Computed values

compound & symmetry & system & method & remark & result \\
\hline
HfZrO4 & No. 7 & nitrogen dopant on an oxygen site (N_O), 2Hf+1Zr-coordinated O site (mean 2.11 Å), net spin polarization 0 μB in the +1 charge state and 1 μB in the 0 charge state & HSE06 & a lower electronic state was found; one charge is never the lowest (negative U); such values missed their lab check & lattice relaxation energy in charge state +1, starting from the relaxed structure of charge state 0 2.20 eV \\
oxygen vacancy near the a-La2O3/a-SiO2 interface & - & 6.0 Å from interface 1 in a-SiO2, coordinated by 2 Si & TASK & one site in one model; one charge is only metastable; the same calculation in HSE06 missed its lab check & (+2/+1) charge transition level above the a-La2O3 VBM -0.10 eV; (+2/0) charge transition level above the a-La2O3 VBM -0.20 eV; (+1/0) charge transition level above the a-La2O3 VBM -0.31 eV; (0/-1) charge transition level above the a-La2O3 VBM 6.00 eV; (0/-2) charge transition level above the a-La2O3 VBM 5.04 eV \\